Computed values

## C32H30Si2 [P-1]
r2SCAN+rVV10 results
Si 3p PDOS per atom integrated over occupied states: 1.9
occupied Si 3p band center relative to the valence band maximum: -5.96 eV
C 2p PDOS per atom integrated over occupied states: 3.1
occupied C 2p band center relative to the valence band maximum: -5.67 eV
H 1s PDOS per atom integrated over occupied states: 0.6
occupied H 1s band center relative to the valence band maximum: -5.86 eV

## CsMnICl2 [No. 166]
r2SCAN+U+rVV10 results
theoretical electronic band gap: 3.48 eV